adsorbate-free Si0.5Ge0.5(001)-(2×1) with its in-plane lattice constrained to that of Si (−2.0%), reaction Si2H6(g) → Si2H5* + H* (dissociative adsorption) at the two atoms of one dimer (bare Si and bare Si), 2.36 nm² cell
functional: r²SCAN+rVV10
remark: one random arrangement of the alloy
new Si-Si bond length in the product: 2.34 Å
d(H-Si) of the new bond, product: 1.49 Å

clean Si(001)-2×1, reaction Si2H6(g) → Si2H5* + H* (dissociative adsorption) at neighbouring atoms of two dimers in one row (bare Si and bare Si), 2.36 nm² cell
functional: r²SCAN+rVV10
new Si-Si bond length in the product: 2.35 Å
d(H-Si) of the new bond, product: 1.50 Å

4H-SiC(0001) that is otherwise covered with H, reaction SiHCl(g) → SiHCl* (addition to dangling bonds; one Si atom bonds to the bare site) at a bare Si atom, a neighbouring Si bears H, 0.98 nm² cell
functional: r²SCAN+rVV10
new Si-Si bond length in the product: 2.38 Å